First-principles data

* cubic tantalum (Ta) (#229), free-standing (111) nanofilm (thickness 1.81 nm), 19-atomic-layer-thick film: PBEsol on rescaled r2SCAN geometries (remark: not checked against measurements) formation energy per atom relative to the parent bulk crystal at 0 K 0.369 eV/atom, effective surface energy γ_eff at 0 K (excess energy per nominal area) 3.01 J/m^2
* single aluminum atom substituted into the rhodium lattice 1.2 Å beneath the (110) face: r2SCAN+rVV10 on rescaled rev-vdW-DF2 geometries (remark: the same calculation in rev-vdW-DF2 missed its lab check on pure metals) substitution energy E_sub (Al on the Rh site, elemental solid reference states) -2.25 eV
* hcp Co (P63/mmc), H migration by the interstitial mechanism, path: the lowest for long-range travel: RPBE (remark: a rival form or path lies close; this method missed its lab check) migration barrier at a hydrostatic volumetric strain of -1.5% 0.545 eV, migration barrier at a hydrostatic volumetric strain of +1.5% 0.500 eV, migration energy at -2% biaxial strain in the (001) plane 0.527 eV, migration energy at +2% biaxial strain in the (001) plane 0.504 eV, E_m under [100] uniaxial stress at -1% strain (most favourable orientation) 0.516 eV, E_m under [100] uniaxial stress at +1% strain (most favourable orientation) 0.506 eV
* InGaZnO4 (P2/m), vacancy of Zn, Ga and Zn ordered in rows, charge +1, spin 1/2, about C1 symmetry, nucleus: In with 6 O at 2.15 to 2.25 Å, 3.97 Å from the atom with the most spin: DD-PBE0 on HSE06 geometries (remark: the state is in doubt) e²Qq/h of ¹¹⁵In 171 MHz, Voronoi atomic spin population ρ 0.000 electrons
* amorphous TiO2 with 4.1 OH per nm², full inhibitor layer of (dimethylamino)trimethylsilane (bound by SiMe3(NMe2) + H* → SiC3H9* + C2H7N), 1.46 nm² cell, 3.4 molecules per nm²: optB88-vdW//r2SCAN+rVV10 (remark: r2SCAN+rVV10 missed its lab check on layers' densities and losses; one patch of a glass that a learned potential made) mean ΔE_rxn per molecule -1.13 eV, reaction energy for returning the most weakly bound molecule to the layer -1.09 eV
* H interstitial in amorphous In-Ga-Zn-O (In:Ga:Zn = 3:2:1), sample size 32 (sites that can act as electron traps), Fermi level at E_C: DD-PBE0 (remark: a learned potential made the glass) percentage of sites whose stable charge state is +1 97 %, percentage of sites whose stable charge state is -1 3 %
* SiC (P63mc), N on C's site at the Si core of the basal 30° Shockley partial, 4H polytype, Burgers vector 1/3⟨1-100⟩, line along ⟨11-20⟩, glide plane (0001), core structure: glide set, with its core atoms paired along the line, one defect per 12.3 Å of line: DFT (r2SCAN) (remark: this method missed its lab check in Si) E_b to the dislocation (E_b > 0 attractive), E_F − E_VBM = 0.44 eV 0.25 eV, E_b to the dislocation (E_b > 0 attractive), E_F − E_VBM = 2.44 eV 0.25 eV
* tetragonal (P42/nmc) ZrO2 co-doped with La on 3.12% and Y on 3.12% of the cation sites, with compensating vacancies on 1.56% of the O sites, cell and ions relaxed to zero stress, single Zr30LaYO63 SQS cell: HSE06 on r2SCAN+rVV10 geometries (remark: not checked against measurements) calculated bandgap energy (counting any defect levels) 5.62 eV
* magnesium aluminate spinel, Cu at an interstitial site: r2SCAN with HSE06 band edges (remark: a lower state may be missing; less sure for a partly filled d or f shell; an unsure finite-size correction; the host's gap may be too narrow) (2+/3+) thermodynamic transition level above the valence band edge 0.85 eV, (2+/3+) thermodynamic transition level below the conduction band edge 6.34 eV
* I-atom loss on electron ionization of gaseous SiHI2 (products: SiHI⁺ + I + 2 e⁻): B2GP-PLYP-D3(BJ)//ωB97X-D3(BJ) (remark: not checked against measurements) minimum energy thermochemically required for the reaction at 0 K 10.61 eV
* rupture of the Si–N linkage of SiF3–NHSiH3 (a molecular model of silicon nitride) on reaction with the F⁻ ion in water, with 3 extra explicit water molecules and 1 M etchant, via an associative route other than the lowest route identified: ωB97M-V/C-PCM//B3LYP-D4 (remark: this method missed its lab check; ωB97M-V's Si-N barriers are far below those from measured etch rates) ΔG‡(25 °C, largest rise from reactants or any earlier minimum) 62.3 kJ/mol
* diamond cubic silicon, Ga–Zn defect pair (Ga_{Si}–Zn_{Si}), charge 0, spin 1/2, about Cs symmetry, nucleus: Ga with 3 Si at 2.36 to 2.38 Å, part of the defect, 4.12 Å from the atom with the most spin: DD-PBE0 on HSE06 geometries (remark: probably depends on the cell's size) Voronoi atomic spin population ρ 0.013 electrons